Computed values

compound; symmetry; system; functional; remark; result
α-cristobalite SiO2(101) slab bearing 4.9 single silanols (≡Si-OH) per square nanometer of surface; -; band of the bend of OH bonded to Mg and Si (one mode per cell) at the reacting site after the step O-SiMe3* + MgCp2 → O-Mg(C5H5)* + Si(C5H5)Me3 (earlier: SiMe3(NMe2) binds at O-H and loses NMe2 as HNMe2), 1.6 nm² cell; PBEsol; "not checked against measurements; the product may have lower forms; rough, from few k-points"; infrared intensity per cell, sum of the two in-plane polarizations 400 km/mol
HfO2; Pca21; La on Hf's site next to Zr on Hf's site, charge 0, spin 1/2, about C1 symmetry, nucleus: Zr with 7 O at 1.98 to 2.31 Å, part of the defect, 3.69 Å from the atom with the most spin; HSE06; "a lower, rearranged state exists; the isotropic part is numerically unsure by about 3 MHz; the electron may be partly the host's own; the isotropic part lacks core polarization"; ⁹¹Zr isotropic hyperfine coupling constant 0.19 MHz